4H-SiC [P63mc], Ge on Si's site next to a vacancy of C, in its lowest form at each charge
functional: DD-r2SCAN
remark: not checked against measurements
relaxation volume (charge +2, Fermi level at the valence band top): 1.9 Å³
relaxation volume (charge +2, Fermi level at the conduction band bottom): 2.9 Å³
slope of the formation energy with tensile biaxial strain in the (001) plane (charge +2, Fermi level at the valence band top): -87 meV/%
slope of the formation energy with tensile strain under uniaxial stress along [100] (charge +2, Fermi level at the valence band top, minimum over orientations): -60 meV/%
slope of the formation energy with tensile strain under uniaxial stress along [100] (charge +2, Fermi level at the valence band top, maximum over orientations): -22 meV/%